Simulation summary

* WMo2 (C2/m), (010) surface, 4.4 Å film: GGA-PBEsol workfunction 4.54 eV
* Ga4AlN3P2 (#160): MACE-MPA-0 (machine-learned potential) cell volume per atom 14.7 Å³ per atom
* PbSnO2 (#119), 2D sheet, 1L: MACE-MPA-0 (machine-learned potential) (remark: doubtful: it includes the strain energy of another functional's geometry) formation energy per atom -1.33 eV atom⁻¹
* CdSnSi2O7 (#5): GGA-PBEsol lattice constant a 6.775 angstrom, unit-cell parameter b 8.538 angstrom, unit-cell parameter c 4.680 angstrom